When low-density a-InGaZnO$_4$ containing one V_O, ρ = 5.53 g cm⁻³ is calculated with HISS + transition-state theory with r2SCAN prefactors (remark: a learned potential made the glass; not checked against measurements), the sample-to-sample σ of the diffusion activation energy E$_a$(D), charge +2, temperature range 100–400 °C is 0.17 eV.

When V_O defect in amorphous In-Ga oxide, In/Ga = 1/2 is calculated with r2SCAN + transition-state theory (remark: a learned potential made the glass; not checked against measurements), the sample-to-sample σ of the diffusion activation energy E$_a$(D), charge +2, temperature range 100–400 °C is 0.40 eV.